Task: estimate the WC result for the (111) surface plane of lithium platinum hydride Li2PtH6 [Fm-3m] (d_slab = 11.4 Å).
Answer: ionization potential 6.3 eV

Task: estimate the hybrid DFT (HSE06) result for the (010) surface plane of Pb4SnS4Se [Cm] (d_slab = 4.2 Å).
Answer: ionization potential 5.1 eV

Q: What does hybrid DFT (HSE06) give for the (110) surface of HfNiGe [F-43m] (12.3 Å film)?
A: The ionization potential is 4.2 eV.

Q: What does HISS give for the (100) surface of YSc2N3 [Pmmn] (9.7 Å film)?
A: The ionization potential is 3.7 eV.

Task: estimate the DFT (PBEsol) result for the (11-20) surface plane of cesium lithium zirconium fluoride CsLiZrF6 [P312] (d_slab = 5.5 Å).
Answer: ionization potential 9.0 eV

Q: What does DFT (PBEsol) give for the (100) surface plane of copper indium aluminum telluride Cu2InAlTe4 [I-42m] (d_slab = 6.1 Å)?
A: The ionization potential is 4.7 eV.

Task: estimate the HSE12 result for an atomically thin sheet of ZrSe2Cl2 [C2/m] (2-layer).
Answer: ionization potential 6.6 eV

Q: What does vdW-DF3-opt1 give for the (11-20) surface plane of zinc hafnium nitride ZnHfN2 [R-3m] (d_slab = 8.3 Å)?
A: The ionization potential is 4.4 eV.

Task: estimate the TASK result for a (010) film of HgGa2Se2 (about 9 Å thick ({11-20} on the underlying hexagonal axes)).
Answer: ionization potential 5.2 eV

Task: estimate the PBEsol+D3(BJ) result for the (100) surface plane of ordered GaP0.2As0.8 [Imm2] (d_slab = 6.0 Å).
Answer: ionization potential 5.1 eV

Task: estimate the mBEEF result for the (11-20) surface of MgPbSe2 [R3m] (8.0 Å film).
Answer: ionization potential 5.2 eV

Task: estimate the DFT-LDA result for the (11-20) surface plane of InGa2B2P5 [R3m] (d_slab = 5.4 Å) (remark: doubtful: the cells may differ in a second way, such as a distortion that only some of them made, so their differences needn't come from the stated change).
Answer: ionization potential 4.8 eV